PBE+D3(BJ) predicts that Sn2SSe3 (space group P-3m1, No. 164) (under uniaxial strain of -2% in the [1-100] direction) has a cell volume per atom of 24.6 Å^3/atom.
DFT (PBEsol) gives Li4SnSiSb4 (space group Amm2, No. 38) a heat of formation of -0.06 eV per atom.
Experimentally, BP (F-43m) has a Poisson's ratio of 0.19, a Knoop hardness of 3600 kgf/mm² and a Debye temperature of 982 K. DFT (PBE) gives zinc-blende boron phosphide (space group F-43m, No. 216) an isotropic Poisson ratio (VRH) of 0.124, a Vickers hardness (empirical model) of 24.55 GPa, an isotropic aggregate VP of 11.32 km/s, a transverse elastic wave velocity in the polycrystal of 7.419 km/s and a Debye temperature (elastic) of 1065 K.
GFN1-xTB (tight binding) predicts that In2PAs (space group Pmn21, No. 31) has a wavenumber of the lowest-lying optical phonon at the Brillouin zone centre (negative if imaginary) of 23.29 cm⁻¹.
r²SCAN+rVV10 predicts that GeSn2ZnO4 (space group Imm2, No. 44) (at 3 GPa) has a lattice parameter a of 5.227 Å, a unit-cell parameter b of 5.228 Å, a unit cell dimension c of 8.670 Å, a ρ_calc of 6.160 g cm⁻³, an average distance from each atom to its closest neighbor of 2.045 Å and a mean Ge-site bond distance (CN = 4) of 2.035 Å.
SevenNet-0 (machine-learned potential) gives CuAu-ordered InGaSb2 a cell volume per atom of 33.3 Å^3/atom.
DFT (PBE) gives Ti3Co3Ge2Si (space group P-6, No. 174) a cell volume per atom of 13.5 Å^3/atom.
PBE+D3 gives PbGeO2S2 (space group Cmmm) a density of states within about 0.2 eV of the Fermi energy of 0.539 states/eV per atom.